Simulation summary

With DFT (r2SCAN), we obtain for Mg3Cd3Se2Te4 in P3m1 a lowest optical phonon at the zone centre (negative if imaginary) of 20.54 cm⁻¹.